Task: estimate the MACE-MPA-0 (machine-learned potential) result for Sc4O3 (I4/mmm).
Answer: G_H 91.10 GPa, Hill-averaged Young's modulus 230.1 GPa, elastic tensor component C11 258.8 GPa, elastic tensor component C12 116.7 GPa, elastic tensor component C13 114.4 GPa and elastic tensor component C33 248.5 GPa

Q: What does PET-OMat-S (machine-learned potential) give for Ni6PtPd3 (Cm, #8) (ordered Cm structure with 41% unlike-atom pairs)?
A: The G_H is 66.86 GPa, the Hill-averaged Young's modulus is 179.4 GPa, the Γ-point frequency of the computational cell's topmost phonon branch is 259.9 cm⁻¹, the relative energy vs. the Pm ordering with 54% heteroatomic pairs is -12.67 meV atom⁻¹, the ν_VRH is 0.342 and the polycrystalline longitudinal elastic wave velocity v_l is 4.969 km s⁻¹.

Q: What does PET-MAD-S 1.6 (machine-learned potential) give for ordered K1.5Rb1.5H2Br (C2, #5)?
A: The G_H is 6.92 GPa, the Hill-averaged Young's modulus is 17.72 GPa, the ν_VRH is 0.280, the polycrystalline longitudinal elastic wave velocity v_l is 3.030 km s⁻¹, the polycrystalline transverse sound velocity is 1.675 km s⁻¹ and the Θ_D (elastic) is 178.6 K.

Q: What does PET-OMAD-S (machine-learned potential) give for Sc4Tl4Te7Se (R3m)?
A: The G_H is 18.00 GPa, the Hill-averaged Young's modulus is 46.46 GPa, the elastic tensor component C11 is 56.56 GPa, the elastic tensor component C12 is 22.14 GPa, the elastic tensor component C13 is 27.38 GPa and the elastic tensor component C33 is 67.69 GPa.